Calculated properties

Rh2TaSn [I4/mmm]
functional: r²SCAN
rigidity modulus: 68.1 GPa
modulus of elasticity in tension: 185 GPa
Poisson's ratio ν: 0.36
crystallographic density D_x: 13.1 g/cm3
B: 222 GPa
A^U: 0.43

MoNb5W4 [P4/mmm, No. 123]
functional: r²SCAN
rigidity modulus: 77.8 GPa
modulus of elasticity in tension: 211 GPa
Poisson's ratio ν: 0.35
crystallographic density D_x: 12.8 g/cm3
B: 240 GPa
A^U: 0.53

BiSnF5 [Cm]
functional: r²SCAN
rigidity modulus: 13.7 GPa
modulus of elasticity in tension: 34.9 GPa
Poisson's ratio ν: 0.27
crystallographic density D_x: 6.45 g/cm3
B: 22.8 GPa
A^U: 4.9

Ba5Ga5Ge [P-6m2, No. 187]
functional: r²SCAN
rigidity modulus: 20.1 GPa
modulus of elasticity in tension: 49.9 GPa
Poisson's ratio ν: 0.24
crystallographic density D_x: 5.53 g/cm3
B: 32.1 GPa
A^U: 0.11